| Formula | Symmetry | Case | Functional | Remark | Result |
|---|---|---|---|---|---|
| the gas-phase reaction ZnMe2(OMe2) → ZnMe2 + Me2O | - | - | PBE0-D3(BJ) | not checked against measurements | BDE_298 21.5 kJ mol⁻¹; entropy of reaction, ΔS_rxn (T = 298 K, P = 1 bar) 136 J/(mol K) |
| Sc,F-codoped t-HfO2 (P42/nmc) with 6.25% Sc on the cation sublattice and 3.12% F on the anion sublattice | - | no applied stress, one SQS realization with cell contents Hf30Sc2O62F2 | LDA | not checked against measurements | tr(ε_∞)/3 5.13 |
| the gas-phase dissociation TiF4(PMe3)⁺ (in loosely held pieces) → TiF3(PMe3) + F⁺ | - | - | ωB97M-V//ωB97X-D3(BJ) | not checked against measurements | dissociation energy (T = 0 K) 14.67 eV |
| zero-bias MIM junction of FE Hf0.5Zr0.5O2(001) (Pca2_1) with W(110) on both sides | - | 8 cation planes thick, ordered alloy, bcc W strained to fit the film, abrupt single-domain model, polarization counted from cubic fluorite, with 1/2 O removed and 1/2 F added for each outermost cation at its top interface, at the bottom electrode | RPBE on r2SCAN+rVV10 geometries | the same calculation in r2SCAN+rVV10 missed its lab check; includes any change in the interface's bonding | electron barrier with polarization pointing away from the electrode minus that with it pointing toward the electrode -0.23 eV |
| elementary step cyclo[CCH(O)CH2CH2CCHCH2CH]* → cyclo[CCH(O)CH2CH2CCHCHCH]* + H* on the Rh(111) surface | - | - | RPBE//rev-vdW-DF2 | not checked against measurements | surface reaction energy ΔE, each adsorbate in its own cell -0.55 eV |
| HF-adsorbed β-Si3N4(0001) (0.7 HF per nm², starting termination 6.0 F and 6.0 NH per nm²) | - | removal of one surface atom as NH3(g), 1.50 nm^2 surface supercell | rev-vdW-DF2//r2SCAN+rVV10 | not checked against measurements; an upper bound | energy of removal at the most favourable site found, using surface ligands where any are needed 6.41 eV |
| MoPt2 | Immm | - | PBEsol + Boltzmann transport | the same calculation in r2SCAN missed its lab check; the lattice has imaginary phonons at 295 K in one or more functionals | electron-phonon resistivity at 295 K along [100] 8.66 μΩ·cm; ρ_ph along the b axis at 295 K 16.6 μΩ·cm; ρ_ph along the c axis at 295 K 24.2 μΩ·cm; orientationally averaged phonon-limited resistivity at 295 K 13.8 μΩ·cm |
| isolated slab with 5 metal-atom layers built from bulk ferroelectric Pca21 Hf0.5Zr0.5O2 in the (111) orientation | - | adsorbed OH⁻/H⁺ pairs at 2 per 45 Å² (anion on the positive face, cation on the negative), alternately stacked Hf and Zr planes, polar direction parallel to c | r2SCAN+rVV10 | not checked against measurements; it may have no barrier to the lower form; sensitive to the arrangement of H; only metastable; the k-mesh can miss a band edge | depth of the bulk conduction band minimum below the vacuum level of the positive polar face 1.21 eV; electron affinity from the bulk CBM at the negative polar surface 0.93 eV |
| gas-phase dissociation PH2(OiPr) → PH2 + OiPr | - | - | CCSD(T)//ωB97X-D3(BJ) | not checked against measurements | ΔE_diss(0 K) 3.44 eV |
| amorphous indium-gallium oxide (1:5 In:Ga) | - | Ga atom (bonded to 4 O; 3.81 Å from the defect) at interstitial H (charge -1; as a hydroxyl; nearest metals Ga at 2.6 Å, Ga at 2.6 Å, In at 2.8 Å, Ga at 3.1 Å and Ga at 3.1 Å) | HSE06 on r2SCAN geometries | such values missed their lab check; a learned potential made the glass; metals trap two of the electrons, and in HSE06 such forms are almost never as stable as charge +1 | quadrupole interaction constant C_Q of the ⁷¹Ga nucleus -20.7 MHz |
| 3C-SiC | F-43m | O substitutional on C adjacent to a vacancy on the Si sublattice, 3C polytype, charge +1, spin 3/2, about C3v symmetry, nucleus: Si with 4 C at 1.88 to 1.89 Å, 4.6 Å from the atom with the most spin, mean of 3 alike | DD-PBE0 on HSE06 geometries | a state with opposed spins is lower; not HSE06's ground state | spin-up minus spin-down electron count in the atom's Voronoi cell 0.007 electrons |
| Cu_Al at the Al3Sc(111)/α-quartz SiO2(0001) coincidence interface with O-terminated SiO2 | - | 1 solute per 0.87 nm², 3:4 surface unit cell match, twist angle 30°, SiO2 strain 1.7% and 1.7% | PBEsol | not checked against measurements; an idealized interface, with no sites tried inside the SiO2; the partner has distorted; a lower structure may exist; the solute relaxes over 1 Å off that site | E_seg at the most stable segregation site, relative to a substitutional site in bulk Al3Sc (negative if bound) -0.63 eV |
| monoclinic ZrO2 of space group P21/c doped with Gd (12.5% of cation sites) and Ti (6.25% of cation sites), compensated by vacancies on 3.12% of O sites | - | no applied stress, one SQS realization with cell contents Zr26Gd4Ti2O62 | HSE06 | not checked against measurements | tr(ε_∞)/3 4.42 |
| Hf0.5Zr0.5O2:Ce (Pca2₁, Ce on 6.25% of cation sites) | - | (111) film, in-plane biaxial strain 0%, a single quasi-random Hf15Zr15Ce2O64 configuration, best (lowest) unconstrained path found for reversing P in 32 f.u. | LDA | not checked against measurements | polarization reversal barrier 39.3 meV per formula unit |
| a Si dangling bond (backed by two C and one N) near the interface of nitrided SiO2 on 4H-SiC(11-20) | - | 0.6 Å into the 4H-SiC from interface 1, total charge 0, reaction: Si• + H2O → Si-OH + H | r2SCAN + transition-state theory with a kT/h prefactor | one path at one site in one model; an end point may not be fully relaxed; more than one step, with one saddle converged; not checked against measurements | log10 of the forward rate constant (s⁻¹) from the ZPE-corrected barrier at 125 °C 4.6; log10 of the forward rate constant (s⁻¹) from the ZPE-corrected barrier at 400 °C 8.2 |
| AlN(10-10), with one NH2 on each top Al and one H on each top N | - | band of the less bonded N-H stretch of hydrogen-bonded NH2 bonded to Al (one mode per cell) at the reacting site after the step N-H* + SiMe3(NMe2) → N-SiMe3* + HNMe2, 0.9 nm² cell | PBEsol | not checked against measurements; the product may have lower forms | out-of-plane IR intensity per cell 11 km/mol |
| Na and Y co-doped wurtzite ZnO (4.17% and 4.17% of cation sites, respectively) | - | single-domain, fully relaxed Zn44Na2Y2O48 supercell, one special quasi-random structure | LDA | the same calculation in r2SCAN+rVV10 missed its lab check | d33 piezoelectric coefficient 17.6 pm/V; d31 piezoelectric coefficient -8.2 pm/V; d15 piezoelectric coefficient -14.4 pm/V; effective thin-film piezoelectric constant d33,f, clamped in plane, along c 7.77 pm/V |
| GeHF⁺ + H + 2e⁻ channel in electron ionization of gaseous GeH2F | - | - | B2GP-PLYP-D3(BJ)//ωB97X-D3(BJ) | not checked against measurements | 0 K thermochemical threshold energy 11.49 eV |
| a free-standing (001) film of 10 cation layers cut from rutile (P42/mnm) TiO2 | - | 2×2 cell, with 4 HCl taken up on each face per 84 Å² cell | one-shot HSE06 on r2SCAN+rVV10 orbitals and geometries | this method missed its lab check; sensitive to the arrangement of H; the k-mesh can miss a band edge | IP (bulk VBM, average of both sides) 8.69 eV |
| amorphous InGaZnO4 cooled from the melt at 270 K/ps | - | O atom (neighbours Ga at 1.91 Å (which has 4 O), Zn at 1.97 Å (4 O), Zn at 2.05 Å (5 O), In at 2.63 Å (6 O); 1.75 Å from the defect) at an O vacancy (charge +2; the missing O was bonded to 1 In, 1 Ga and 1 Zn; nearest metals Ga at 1.7 Å, Zn at 2.4 Å, In at 2.9 Å, Zn at 3.1 Å and In at 3.6 Å), broadened by 1 eV, energy scale aligned to the experimental peak of ZnO | r2SCAN with half a core hole | not checked against measurements; a learned potential made the glass; the structure isn't a minimum in HSE06 | oxygen K-edge photoabsorption cross section at peak 1 of 2 1.05 Mb; X-ray absorption cross-section σ at the 2nd of 2 O K-edge peaks 0.63 Mb |
| charge-compensated Sm-doped tetragonal Hf0.5Zr0.5O2 (P42/nmc) with Sm on 12.5% of cation sites and vacancies on 3.12% of O sites | - | no applied stress, one SQS realization with cell contents Hf14Zr14Sm4O62 | HSE06 on r2SCAN+rVV10 geometries | the same calculation in r2SCAN+rVV10 missed its lab check; the polar phase is strongly distorted; the tetragonal cell is distorted, and is tetragonal only on average; nearer to cubic than to tetragonal | relative energy (polar Pca2_1 phase = 0) -21.8 meV per formula unit |
| a shorted capacitor of polar (Pca21) Hf0.5Zr0.5O2 (001) between Ta-ended TaN(111) electrodes | - | 8 cation planes thick, ordered alloy, rock-salt TaN strained to fit the film, abrupt single-domain model, polarization counted from cubic fluorite, polarized from bottom to top, with one O vacancy in the outermost layer at the top interface, one per 79 Å², neutral cell | RPBE on r2SCAN+rVV10 geometries | not checked against measurements; an electrode reconstructed | vacancy formation energy E_f (O2 reference at 0 K, no correction) 3.77 eV |
| aqueous half-reaction [MoO2F3(OH)]²⁻ + e⁻ ⇌ [MoO2F3(OH)]³⁻ | - | - | r2SCAN-D4/SMD//B3LYP-D4 with no outer waters and a literature proton hydration energy | the same calculation in ωB97M-V/SMD missed its lab check; the method's mean absolute error on like measurements is 0.26 V | E° vs SHE -1.68 V |
| polar orthorhombic (Pca21) Hf0.5Zr0.5O2 with Si on 6.25% of the cation sites | - | clamped to the polar phase's (001) plane at 0% biaxial strain, in its own lowest orientation, one quasi-random Hf15Zr15Si2O64 cell | r2SCAN+rVV10 | - | CN_eff(O) 3.0; average first-shell bond length of O 2.077 Å |